Calculated properties

crystal & symmetry & case & functional & remark & result \\
\hline
reaction W(C6H6)2(g) + 15/2 O2(g) → W(s) + C6H6(g) + 6 CO2(g) + 3 H2O(g) & - & - & RPBE//rev-vdW-DF2 & this method missed its lab check, putting depositions too far uphill & electronic reaction energy -33.18 eV; reaction free energy with each gas at 1 bar (200 °C) -33.90 eV; reaction free energy with each gas at 1 bar (300 °C) -34.10 eV; reaction free energy with each gas at 1 bar (400 °C) -34.31 eV \\
Mo(N(CH$_{3}$)$_{2}$)3(NH$_{3}$)* → Mo(N(CH$_{3}$)$_{2}$)3(NH$_{2}$)* + H* over Mo/N-terminated β-Mo$_{2}$N(001) & - & - & r2SCAN+rVV10//rev-vdW-DF2 & this method puts whole depositions too far uphill & reaction energy (each species adsorbed separately) -0.90 eV \\
monoclinic ZrO2 & P21/c & Ti on Zr's site, net spin 1 μB at charge +1 and 0 μB at charge 0 & HSE06 & the same atoms are lower as another defect; from an extrapolated curve; such values missed their lab check & relaxation energy (charge +1, from the geometry of charge 0) 1.14 eV; Huang Rhys factor (charge +1, from the geometry of charge 0) 28 \\
alpha-quartz GeO$_{2}$ & - & point defect Co$_{\mathrm{Ge}}$ & r2SCAN & this charge state isn't settled & local moment on the Co atom (charge +4, in its PAW sphere) 2.10 μB; local moment on the Co atom (charge +1, in its PAW sphere) 2.52 μB; local moment on the Co atom (charge 0, in its PAW sphere) 3.20 μB; local moment on the Co atom (charge -1, in its PAW sphere) 3.01 μB; local moment on the Co atom (charge -2, in its PAW sphere) 2.63 μB \\
P21/c ZrO$_{2}$ with 6.25% of the cations replaced by Zn and 6.25% by W & - & fully relaxed, single Zr$_{28}$Zn$_{2}$W$_{2}$O$_{64}$ SQS & r2SCAN+rVV10 & not checked against measurements & mean optical permittivity 5.01 \\
rutile SnO$_{2}$ & P4$_{2}$/mnm, tetragonal & point defect Al$_{\mathrm{Sn}}$, net magnetization 1 μB (q = 0), 0 μB (q = -1) & DD-r2SCAN & the carrier changes its orbital on the way; such barriers missed their lab check, and real ones can be far lower & classical capture barrier from the configuration-coordinate curves (electron capture at charge 0) 0.26 eV; Marcus capture barrier (electron capture at charge 0) 0.36 eV; Marcus capture barrier (hole capture at charge -1) 0.01 eV \\
reaction Ti(CH3)2Cp2(g) + Si2H6(g) → TiSi2(s) + 4 CH3CCH(g) + 3 H2(g) & - & - & rev-vdW-DF2 & this method missed its lab check, putting depositions too far uphill & electronic reaction energy 5.69 eV; reaction free energy with each gas at 1 bar (200 °C) 1.75 eV; reaction free energy with each gas at 1 bar (300 °C) 1.00 eV; reaction free energy with each gas at 1 bar (400 °C) 0.26 eV \\
tetragonal TiSrO$_{3}$ & - & point defect Pt$_{\mathrm{Ti}}$, charge state -1, total spin 1/2, approximate point group C1 & DD-PBE0 on HSE06 geometries & some of the distortion may be the host's own & net spin on all the O atoms 0.28 electrons; net spin on all the Pt atoms 0.59 electrons; net spin on all the Sr atoms -0.01 electrons; net spin on all the Ti atoms 0.14 electrons \\
zinc-blende-type AlN alloyed with Mg and Ge at cation fractions of 4.17% and 4.17%, respectively & - & fully relaxed, single Al$_{44}$Mg$_{2}$Ge$_{2}$N$_{48}$ SQS & r2SCAN+rVV10 & - & volume per cation site 21.01 Å³ \\
BH$_{3}$ adsorbed on Mo(110) with an O precoverage of 10.7 nm⁻² & - & 1.12 nm² surface supercell & rev-vdW-DF2 & this method missed its lab check on clean surfaces; the layer rearranges into a higher form than its reference, and a lower one may exist; the layer has a lower arrangement that the search missed & change in adsorption energy from the clean surface (positive if weaker) 0.75 eV \\
H_i in the interfacial region of SiO$_{2}$ on Si(111) & - & 3.4 Å deep into amorphous SiO$_{2}$ (interface 1), Q = +1 bonded to 1 O, Q = -1 bonded to 1 Si, Fermi level at the Si valence band maximum, with respect to H$_{2}$ molecules & HISS & one site in one model; includes a wider rearrangement of the stack; its rebonding leaves an atom further out short of a bond; not checked against measurements & formation energy (charge -1) 3.08 eV \\
non-crystalline In–Ga–Zn oxide with [In]:[Ga]:[Zn] = 3:2:1 & - & 12 non-hydroxyl O atoms (those within 4 Å of the defect) at interstitial H (charge +1; as a hydroxyl; nearest metals In at 2.4 Å, In at 2.6 Å, Ga at 3.0 Å, In at 3.1 Å and In at 3.3 Å) & r2SCAN & not checked against measurements; a learned potential made the glass; without the cell's charged background, about 0.2 eV higher per unit of positive charge & mean initial-state O 1s binding-energy shift (relative to the same atoms without the defect) 0.04 eV \\
hafnium oxide (HfO$_{2}$) & Pca2$_{1}$, orthorhombic & Zr$_{\mathrm{Hf}}$-Ta$_{\mathrm{Hf}}$ pair, charge 0, spin 1/2, about C1 symmetry, nucleus: Zr with 7 O at 2.04 to 2.28 Å, part of the defect, 3.77 Å from the atom with the most spin & DD-PBE0 on HSE06 geometries & hardly checked against measurements for such a metal; the electron may be partly the host's own; the isotropic part lacks core polarization & axial ⁹¹Zr hyperfine coupling b (A∥ = a + 2b) 0.63 MHz \\
BN & F-43m & C on B's site next to Si on B's site, charge +1, spin 1/2, about Cs symmetry, nucleus: B with 4 N at 1.55 to 1.61 Å, 2.58 Å from the atom with the most spin, mean of 2 alike & HSE06 & this charge is never the stable one & quadrupole coupling eQVzz/h of ¹¹B 0.54 MHz; field-gradient asymmetry η 0.15; net spin on the atom (in its Voronoi cell) 0.009 electrons; net s spin on the atom (in its PAW sphere) 0.001 electrons; net p spin on the atom (in its PAW sphere) 0.005 electrons \\
the gas-phase dissociative ionization e⁻ + WO2H(OiPr) → WO2(OiPr) + H⁺ + 2 e⁻ & - & - & CCSD(T)//ωB97X-D3(BJ) & not checked against measurements; some of this molecule's thresholds have a large triples correction & thermochemical threshold energy at 0 K 17.06 eV \\
sphalerite ZnSe & - & point defect O$_{\mathrm{i}}$ & r2SCAN & - & Bader charge of the O atom (defect charge +1) -1.08 e \\
breaking of the W-O bond in a cluster model of WO$_{3}$, WO$_{2}$(OH)-OWO$_{2}$OH, on reaction with H$_{2}$SO$_{4}$ in the aqueous phase & - & explicit solvation by 3 extra waters, 1 molar etchant in preassociated form, bond from metal to entering group formed first & LC-ωPBE-D3(BJ)/SMD//B3LYP-D4 & this method missed its lab check; includes the metal's uptake of water; the metal may hold too few waters; forms with a further bridge, which can be much lower, were left out & Gibbs energy of the reactant complex relative to the separated reactants (25 °C) -30.0 kJ/mol; Gibbs energy of the first transition state relative to the separated reactants (W-O forms, 25 °C) -24.8 kJ/mol; Gibbs energy of the first intermediate relative to the separated reactants (with the bond whole and a new group other than water on the metal, 25 °C) -36.5 kJ/mol; Gibbs energy of the second transition state relative to the separated reactants (W-O forms, 25 °C) -25.3 kJ/mol; Gibbs energy of the second intermediate relative to the separated reactants (with the bond whole and a new group other than water on the metal, 25 °C) -49.3 kJ/mol; Gibbs energy of the third transition state relative to the separated reactants (W-O breaks, 25 °C) -11.6 kJ/mol \\
clean Ru(0001) surface & - & band of the rock of CH3 bonded to three Ru (the lower in wavenumber of 2 such; one mode per cell) at the reacting site after the step InMe3 → InMe2* + Me*, 1.0 nm² supercell & r2SCAN+rVV10 & such values missed their lab check in r2SCAN+rVV10; the product may have lower forms & harmonic wavenumber 431 cm-1; harmonic wavenumber with D in place of H 325 cm-1 \\
BH$_{2}$ adsorbed on Ir(111) with an Cl precoverage of 7.8 nm⁻² & - & 1.03 nm² surface supercell & RPBE//rev-vdW-DF2 & the same calculation in rev-vdW-DF2 missed its lab check on clean surfaces; the layer rearranges into a higher form than its reference, and a lower one may exist; an adsorbed state may be short-lived; the search may have missed a lower arrangement of the layer & formation energy (against BH3(g) and H2(g)) -0.86 eV; change in adsorption energy from the clean surface (positive if weaker) 0.89 eV \\
gas-phase dissociation SiMe3(NEtMe) → SiMe2(NEtMe) + CH3 & - & - & CCSD(T)//ωB97X-D3(BJ) & not checked against measurements & bond dissociation energy at 0 K 3.85 eV \\
CH3CH adsorbed on Al/Cu-terminated θ-CuAl2(101) & - & - & rev-vdW-DF2 & - & net Bader charge on the adsorbate -1.16 e; work function change on adsorption (one adsorbate per 1.41 nm²) -0.16 eV; highest harmonic wavenumber of the adsorbate 3000 cm-1 \\
amorphous Ga-Zn oxide (Ga:Zn = 1:5) & - & O atom (bonded to 1 Ga and 2 Zn; 2.86 Å from the defect) at an O vacancy holding one H (charge +1; as H on metal; the missing O was bonded to 1 Ga and 3 Zn; nearest metals Zn at 1.7 Å, Zn at 2.1 Å, Zn at 2.2 Å, Ga at 3.0 Å and Zn at 3.4 Å) & LAK on r2SCAN geometries & such values missed their lab check; a learned potential made the glass; the sign means little, as η is near 1 & quadrupole coupling C_Q of ¹⁷O 2.65 MHz \\
P on Si's site with added H near the interface of pseudomorphic Si0.5Ge0.5 on Si(001) & - & 3.4 angstroms inside the silicon from interface 1 & HSE06 & one site in one model; this method missed its lab check & isotropic P-31 hyperfine coupling of the atom with the most spin (charge state +1) 379.6 MHz \\
the reaction SiCl2CH3* → SiClCH3* + Cl* on Mo/Si-terminated tetragonal MoSi2(110) & - & - & rev-vdW-DF2 & - & Si-Cl distance in the transition state (breaking bond) 2.92 Å; magnitude of the transition state's imaginary frequency (rigid slab) 59 cm-1; net Bader charge on the adsorbate in the transition state -0.55 e; zero-point correction to the forward barrier -0.01 eV \\
non-crystalline In–Ga–Zn oxide with [In]:[Ga]:[Zn] = 1:3:2 & - & Ga atom (bonded to 4 O; 3.98 Å from the defect) at interstitial H (charge -1; as a hydroxyl; nearest metals Zn at 2.7 Å, Ga at 2.7 Å, Ga at 2.9 Å, In at 2.9 Å and Ga at 3.2 Å) & r2SCAN & such values missed their lab check; a learned potential made the glass; metals trap two of the electrons, and in HSE06 such forms are almost never as stable as charge +1 & quadrupole coupling C_Q of ⁷¹Ga -11.9 MHz; field-gradient asymmetry η 0.41 \\
non-crystalline In–Ga–Zn oxide with [In]:[Ga]:[Zn] = 1:4:1 & - & O atom (bonded to 2 Ga and 1 Zn; 3.90 Å from the defect) at interstitial H (charge -1; as a hydroxyl; nearest metals Ga at 2.3 Å, Ga at 2.4 Å, Ga at 2.6 Å, Ga at 2.7 Å and Ga at 2.8 Å) & r2SCAN & not checked against measurements; a learned potential made the glass; metals trap two of the electrons, and in HSE06 such forms are almost never as stable as charge +1; includes a lasting rearrangement of the glass; without the cell's charged background, about 0.2 eV higher per unit of positive charge; with the core hole its sign may differ & initial-state O 1s binding-energy shift (relative to its element's mean in the defect-free film) 0.27 eV; initial-state O 1s binding-energy shift (relative to the same atom without the defect) 0.18 eV \\
model 4 of SiO$_{2}$ on polar 4H-SiC surfaces & - & C atom (bonded to 1 H at 1.08 Å and 2 C at 1.27 to 1.52 Å; 1.1 Å from the defect's centre; 0.3 Å into the 4H-SiC from the interface at the Si face (0001) of 4H-SiC) at a regular C-C bond with added O (charge +2; 0.9 Å into the 4H-SiC from the interface at the Si face (0001) of 4H-SiC) in a stack & HSE06 ΔSCF & atoms' shifts narrowly missed their lab check; one small model of the interface; atoms move off their sites; the passivant doesn't stay bonded at the defect; a bond of the stack has broken; the named bond stays whole, and another breaks & core-level C 1s binding-energy shift (relative to the same atom without the defect) 2.20 eV \\
non-crystalline SiO$_{2}$ on the ($\bar{2}$01) plane of beta-phase Ga$_{2}$O$_{3}$ & - & Si atom (bonded to 4 O at 1.57 to 1.79 Å; 3.3 Å from the defect's centre; 3.6 Å into the amorphous SiO2 from the interface) at an O vacancy (charge +2; 1.3 Å into the amorphous SiO2 from the interface) in a stack & HSE06 & one small model of the interface; includes a wider rearrangement of the stack; atoms move off their sites & intrinsic-atomic-orbital (IAO) charge of Si (ground state) 1.84 e \\
fluorinated wurtzite ZnO(10$\bar{1}$0) with 11.9 F per nm² & - & F atom (bonded to Zn of the surface) of reacted ClF3 (split into ClF2 (on O and Zn) and F (on Zn)), adsorbed at a surface density of 0.75 × 10¹⁴ per cm² & r2SCAN ΔSCF on r2SCAN+rVV10 geometries & not checked against measurements; the surface is metastable, as it has a lower form; other products may be lower & core-level F 1s binding-energy shift (relative to F bonded to Cl in gaseous ClF3, a mean over 3 such atoms) -3.02 eV; initial-state part of the F 1s shift (relative to F bonded to Cl in gaseous ClF3, a mean over 3 such atoms) -1.59 eV; final-state (screening) part of the F 1s shift (relative to F bonded to Cl in gaseous ClF3, a mean over 3 such atoms) -1.43 eV \\
4H-SiC (P63mc) with a substitutional Tl concentration of 1.3×10²¹/cm³ (2.78% of Si lattice sites) & - & uncharged dopants in a regular array, each on a hexagonal site next to 4 carbon atoms, r2SCAN lattice as before doping, 3m symmetry at the dopant, SOC ignored & LAK on r2SCAN geometries & not checked against measurements; another form is close in energy, and other methods may prefer it; the valence band edge is ill-defined & computed mean energy of the majority-spin impurity band in the gap (above the valence band edge) 0.09 eV; computed bottom of the majority-spin impurity band in the gap (above the valence band edge) -0.06 eV; computed top of the majority-spin impurity band in the gap (above the valence band edge) 0.27 eV; filling of the majority-spin impurity band in the gap 100 %; share on Tl of the majority-spin impurity band in the gap 14 %; share on Tl's neighbors of the majority-spin impurity band in the gap 33 % \\
gaseous Y(OH)(OEt)2 & - & name: diethoxo(hydroxo)yttrium & binary-encounter-Bethe (BEB) theory on G0W0 levels//ωB97X-D3(BJ) & not checked against measurements & electron-impact ionization rate coefficient (Maxwellian electrons, kT = 2 eV) 5.6e-16 m³/s; electron-impact ionization rate coefficient (Maxwellian electrons, kT = 3 eV) 4.6e-15 m³/s; electron-impact ionization rate coefficient (Maxwellian electrons, kT = 5 eV) 3e-14 m³/s; electron-impact ionization rate coefficient (Maxwellian electrons, kT = 10 eV) 1.5e-13 m³/s \\
magnesium aluminum oxide (MgAl$_{2}$O$_{4}$) & Fd$\bar{3}$m, cubic & spinel structure, uniaxial tension along [100], other stresses relaxed & r2SCAN & - & true tensile stress (at 1% tensile strain) 1.74 GPa; true tensile stress (at 2.5% tensile strain) 4.46 GPa; true tensile stress (at 5% tensile strain) 9.07 GPa; true tensile stress (at 7.5% tensile strain) 13.6 GPa; true tensile stress (at 10% tensile strain) 17.5 GPa; true tensile stress (at 12.5% tensile strain) 20.9 GPa \\